Simulation summary

When interstitial Ni in C (Fd-3m) (charge +1, 1 unpaired electron) is calculated with r²SCAN (remark: rough, as its electronic state depends on the k-points; rough, as an atom is too loosely held to be harmonic), the Ni–C stretching force constant for the nearest C atom is 34.3 eV/Å², the bond-stretching force constant between nickel and each of its 2nd to 3rd closest carbon atoms is 23.3 eV/Å², the bond-stretching force constant k between Ni and its 4th through 5th closest C atoms is 18.8 eV/Å², the bond-stretching force constant k between Ni and its 6th through 7th closest C atoms is 11.8 eV/Å² and the bond-stretching force constant k between Ni and its 8th through 9th closest C atoms is 7.6 eV/Å².